DFT results

amorphous indium gallium oxide with an atomic In:Ga ratio of 1:2, Ga atom (neighbours O at 1.81, 1.86 and 1.93 Å; H at 1.58 Å; nearest metal Ga at 3.18 Å; 1.58 Å from the defect) at an O vacancy holding one H (charge -1; as H on metal; the missing O was bonded to 2 In and 1 Ga; nearest metals Ga at 1.6 Å, In at 2.4 Å, In at 2.5 Å, Ga at 3.2 Å and Ga at 3.4 Å); LAK ΔSCF on r2SCAN geometries (remark: not checked against measurements; a learned potential made the glass; metals trap two of the electrons, and in HSE06 such forms are almost never as stable as charge +1; includes a lasting rearrangement of the glass; without the cell's charged background, about 0.2 eV higher per unit of positive charge); Ga 2p chemical shift in binding energy, referenced to the average of all Ga sites in the defect-free film 0.11 eV
amorphous In-Ga-Zn oxide (In:Ga:Zn = 1:4:1), Ga atom (neighbours O at 1.80, 1.83 and 1.93 Å; H at 1.62 Å; nearest metal Ga at 3.08 Å; 1.62 Å from the defect) at an O vacancy holding one H (charge +1; as H on metal; the missing O was bonded to 1 In, 2 Ga and 1 Zn; nearest metals Ga at 1.8 Å, Zn at 2.1 Å, Ga at 2.3 Å, In at 2.4 Å and Ga at 3.5 Å); LAK ΔSCF on r2SCAN geometries (remark: not checked against measurements; a learned potential made the glass; without the cell's charged background, about 0.2 eV higher per unit of positive charge); Ga 2p chemical shift in binding energy, referenced to the average of all Ga sites in the defect-free film 0.21 eV
amorphous gallium zinc oxide with an atomic Ga:Zn ratio of 5:1, Ga atom (with a share of the trapped electrons; neighbours O at 1.85, 1.86 and 1.90 Å; nearest metal Ga at 2.39 Å; 3.2 Å from the defect) at interstitial H (charge -1; as a hydroxyl; nearest metals Ga at 2.5 Å, Ga at 2.5 Å, Ga at 2.5 Å, Zn at 2.6 Å and Ga at 3.2 Å); r2SCAN ΔSCF (remark: not checked against measurements; a learned potential made the glass; metals trap two of the electrons; without the cell's charged background, about 0.2 eV higher per unit of positive charge); Ga 2p chemical shift in binding energy, referenced to the average of all Ga sites in the defect-free film -0.77 eV
a-InGaZnO₄ obtained at a quenching rate of 3 K ps⁻¹, Ga atom (with a share of the trapped electrons; neighbours O at 1.94, 1.98, 2.07 and 2.25 Å; nearest metal Zn at 2.53 Å; 1.91 Å from the defect) at an O vacancy holding one H (charge -1; as H on metal; the missing O was bonded to 1 In, 1 Ga and 2 Zn; nearest metals Zn at 1.3 Å, Ga at 1.9 Å, Zn at 1.9 Å, In at 2.6 Å and Ga at 3.2 Å); LAK ΔSCF on r2SCAN geometries (remark: not checked against measurements; a learned potential made the glass; it may ionize in a larger cell; metals trap two of the electrons, and in HSE06 such forms are almost never as stable as charge +1; without the cell's charged background, about 0.2 eV higher per unit of positive charge); Ga 2p chemical shift in binding energy, referenced to the average of all Ga sites in the defect-free film -0.52 eV
beta-Ga₂O₃ [C2/m], Zr–N complex (Zr_{Ga}–N_{O}), charge 0, on the O site with 4 Ga at 1.87 to 2.07 Å and the Ga site with 6 O at 1.94 to 2.07 Å, atom: Ga with 5 O at 1.93 to 2.25 Å and 1 N at 1.95 Å, 2.0 Å from the defect; PBEsol ΔSCF on r2SCAN geometries (remark: such values missed their lab check, which had only other elements); ΔEB(Ga 2p) relative to the same site in the perfect lattice -0.29 eV; Ga 2p core-level shift with respect to the site-averaged pristine bulk value -0.36 eV
amorphous indium gallium oxide with an atomic In:Ga ratio of 1:5, Ga atom (neighbours O at 1.81, 1.83, 1.83 and 1.88 Å; nearest metal Ga at 2.99 Å; 2.67 Å from the defect) at interstitial H (charge +1; as a hydroxyl; nearest metals Ga at 2.4 Å, Ga at 2.5 Å, Ga at 2.7 Å, Ga at 2.7 Å and In at 3.5 Å); LAK ΔSCF on r2SCAN geometries (remark: not checked against measurements; a learned potential made the glass; includes a lasting rearrangement of the glass; without the cell's charged background, about 0.2 eV higher per unit of positive charge); Ga 2p chemical shift in binding energy, referenced to the average of all Ga sites in the defect-free film -0.17 eV
amorphous indium gallium oxide with an atomic In:Ga ratio of 2:1, Ga atom (neighbours O at 1.82, 1.86, 1.86 and 1.90 Å; nearest metal Ga at 2.90 Å; 3.57 Å from the defect) at interstitial H (charge +1; as a hydroxyl; nearest metals In at 2.5 Å, Ga at 2.6 Å, In at 2.6 Å, Ga at 2.8 Å and In at 2.8 Å); HSE06 ΔSCF on r2SCAN geometries (remark: not checked against measurements; a learned potential made the glass; without the cell's charged background, about 0.2 eV higher per unit of positive charge); Ga 2p chemical shift in binding energy, referenced to the average of all Ga sites in the defect-free film 0.19 eV
amorphous In-Ga-Zn-O (In:Ga:Zn = 2:3:1), Ga atom (with a share of the trapped electrons; neighbours O at 1.84, 1.96 and 2.15 Å; nearest metal In at 2.84 Å; 1.49 Å from the defect) at an O vacancy (charge 0; the missing O was bonded to 1 In and 2 Ga; nearest metals Ga at 1.5 Å, In at 1.9 Å, Ga at 2.4 Å, Ga at 3.3 Å and Ga at 3.7 Å); LAK ΔSCF on r2SCAN geometries (remark: not checked against measurements; a learned potential made the glass); Ga 2p chemical shift in binding energy, referenced to the average of all Ga sites in the defect-free film -0.59 eV
amorphous In-Ga-Zn-O (In:Ga:Zn = 3:2:1), Ga atom (neighbours O at 1.81, 1.83, 1.84 and 1.90 Å; nearest metal Zn at 3.00 Å), quenched, defect-free, sample ID 7; HSE06 ΔSCF on r2SCAN geometries (remark: not checked against measurements; a learned potential made the glass); Ga 2p chemical shift in binding energy, referenced to the average of all Ga sites in the defect-free film 0.21 eV